Simulation summary

crystal, space group, case, functional, enthalpy of solution of Ir substituting for Ta [eV], Ta-site substitutional solution enthalpy of Ir at solute saturation [eV], relaxation volume of Ir on the Ta site [Å^3]
θ-TaN, P-6m2, dilute Ir solute, r2SCAN, 3.56, 4.04, 0.8